CsGaS$_{2}$-mC16 [C2/c], neutral vacant cesium site, 32-atom cell | r2SCAN | highest spin magnetic moment among all atomic sites: 0.066 μB
Rb$_{2}$Cs$_{2}$PCl [R$\bar{3}$m], selenium at the chlorine position, 1 in 4 | PBE | highest spin magnetic moment among all atomic sites: 0.089 μB
CrO$_{3}$ [Ama2], nitrogen at the oxygen position (site 1 of 3), 4.17% N | PBE+D3(BJ) (remark: doubtful) | highest spin magnetic moment among all atomic sites: 0.485 μB
La$_{4}$Al$_{3}$FeO$_{12}$ [Im$\bar{3}$m] | PBE | highest spin magnetic moment among all atomic sites: 0.891 μB | mixing energy relative to LaAlO$_{3}$ and LaFeO$_{3}$ in the Pm$\bar{3}$m structure: 29.56 meV atom⁻¹
CuCrS2 [R3m], (11-20) surface, 7.0 Å film | HSE06 | highest spin magnetic moment among all atomic sites: 3.178 μB
Y$_{4}$Sc$_{4}$Si$_{4}$O$_{19}$F [P1] | revPBE | highest spin magnetic moment among all atomic sites: 0.317 μB
InGaAs$_{2}$ [P3m1], germanium at the arsenic position (next to 1 Ga and 3 In), 1 in 18 | HSE06 | highest spin magnetic moment among all atomic sites: 0.237 μB
In$_{3}$GaPAs$_{3}$ [R3m], neutral antisite arsenic on the gallium sublattice, 32-atom cell | LDA | highest spin magnetic moment among all atomic sites: 0.000 μB
ramsdellite MnO2 [Pnma], (001) surface, 4.6 Å film | PBEsol (remark: not the ground state) | highest spin magnetic moment among all atomic sites: 2.801 μB
TiCrBr$_{5}$Cl, 2D sheet | PBEsol | highest spin magnetic moment among all atomic sites: 2.846 μB
Hf2TiVO8 [Cmm2] | MS2 | highest spin magnetic moment among all atomic sites: 0.958 μB
Mn$_{2}$V$_{2}$O$_{7}$ (010) surface [C2/m], 8.5 Å film | LDA | highest spin magnetic moment among all atomic sites: 4.016 μB
Rb3Cr2Cl9 [P63/mmc] | r2SCAN | highest spin magnetic moment among all atomic sites: 2.648 μB
InAs [P3m1], neutral In vacancy, 36-atom cell | HSE06+D3(BJ) | highest spin magnetic moment among all atomic sites: 0.109 μB
CdTe, bismuth at the tellurium position, 1 in 16 | r2SCAN | highest spin magnetic moment among all atomic sites: 0.180 μB
InAlB$_{4}$N$_{6}$ [Cm], germanium at the boron position (site 2 of 4), 1 in 12 | PBEsol | highest spin magnetic moment among all atomic sites: 0.054 μB
NiFe (100) surface [C2/m], 4.1 Å film | PBE (remark: doubtful: differences from other cells or methods may come from unequal k-meshes, smearings or other settings) | highest spin magnetic moment among all atomic sites: 2.744 μB
Na2ReIBr5, sheet | r2SCAN | highest spin magnetic moment among all atomic sites: 2.518 μB
Na8Li4Mn2BrCl15 [P-4m2] | PBEsol | highest spin magnetic moment among all atomic sites: 4.446 μB
high-temperature clinoenstatite (MgSiO$_{3}$), nitrogen at the oxygen position (3-fold site), 4.17% N | PBEsol (remark: doubtful) | highest spin magnetic moment among all atomic sites: 0.541 μB
Mg$_{3}$MnZn$_{2}$O$_{6}$ [P3m1] | HSE03 (remark: not the ground state) | highest spin magnetic moment among all atomic sites: 4.007 μB
WO3 [P4/mmm], neutral W interstitial, under -0.5% of biaxial strain in the (001) plane, 32-atom cell | PBEsol | highest spin magnetic moment among all atomic sites: 1.820 μB
GaAl5AsP5 [Pmm2], neutral P-on-Al antisite (next to 4 P), 24-atom cell | PBE+D3(BJ) | highest spin magnetic moment among all atomic sites: 0.000 μB
Ba2ZrTiO6 [P4mm], neutral O vacancy (next to 2 Zr), 40-atom cell | PBE | highest spin magnetic moment among all atomic sites: 0.000 μB